DFT results

With r2SCAN+U, we obtain for Li2MnF5 (C2/c) an E_f of -3.00 eV atom⁻¹.
With r2SCAN+U+rVV10, we obtain for MoCl2 (P-1) an E_f of -0.99 eV atom⁻¹. Experimentally, MoCl2 (Cmce) has a formation enthalpy of -67.4 kcal/mol (298 K).
Calculations on KEuCo2O6 (P4/mmm) with DFT-r2SCAN yield an E_f of -1.68 eV atom⁻¹.
Calculations on Ca3Fe2O5 (Imm2) with r2SCAN+U yield an E_f of -2.52 eV atom⁻¹.
Calculations on LiCr2F6 (C2/c) with DFT-r2SCAN yield an E_f of -3.00 eV atom⁻¹.
Calculations on SrBe2P2 (P-3m1) with DFT-r2SCAN yield an E_f of -0.80 eV atom⁻¹.
Calculations on K2TcCl6 (Fm-3m) with HSE06+D3 yield an E_f of -1.64 eV atom⁻¹.
With r2SCAN+rVV10, we obtain for LiAuO2 (C2/m) an E_f of -0.96 eV atom⁻¹.